Computed values

## Li2ZnGaAlS5 (C2)
r2SCAN+rVV10 results
modulus of elasticity in shear: 26 GPa
elastic modulus: 68 GPa

## AgBe2InTe4 (I-4)
r2SCAN+rVV10 results
modulus of elasticity in shear: 25 GPa
elastic modulus: 64 GPa

## Hf2ON2 (P1)
r2SCAN results
modulus of elasticity in shear: 108 GPa
elastic modulus: 280 GPa

## Zn4Sb2Te3 (I4_1/amd)
r2SCAN+rVV10 results
modulus of elasticity in shear: 25 GPa
elastic modulus: 65 GPa

## V3O7 (P4/nmm)
r2SCAN results
modulus of elasticity in shear: 70 GPa
elastic modulus: 185 GPa

## SrTi3O7 (Cm)
r2SCAN results
modulus of elasticity in shear: 74 GPa
elastic modulus: 192 GPa

## Li2SnGeS4 (Cm)
r2SCAN results
modulus of elasticity in shear: 17 GPa
elastic modulus: 44 GPa

## KGeTe2 (P-42_1c)
PBEsol results
modulus of elasticity in shear: 6 GPa
elastic modulus: 14 GPa

## CuAl2PN4 (I-42m)
r2SCAN+rVV10 results
modulus of elasticity in shear: 119 GPa
elastic modulus: 303 GPa

## NbCoGa5 (P4/mmm)
r2SCAN results
modulus of elasticity in shear: 55.6 GPa
elastic modulus: 147 GPa

## TaNbN2 (P-6)
r2SCAN results
modulus of elasticity in shear: 189 GPa
elastic modulus: 473 GPa

## Lu4Sc11O21 (P-1)
PBEsol results
modulus of elasticity in shear: 99 GPa
elastic modulus: 252 GPa

## Co2AlSi (Fm-3m)
r2SCAN results
modulus of elasticity in shear: 123 GPa
elastic modulus: 312 GPa

## PbBi2(TeO6)(SeO4)2 (P-31c)
r2SCAN+rVV10 results
modulus of elasticity in shear: 20 GPa
elastic modulus: 52 GPa

## Ba8ScHf3Ta4O24 (P4/mmm)
r2SCAN results
modulus of elasticity in shear: 99 GPa
elastic modulus: 249 GPa

## neodymium aluminate perovskite (R-3c)
r2SCAN+U results
modulus of elasticity in shear: 128 GPa
elastic modulus: 318 GPa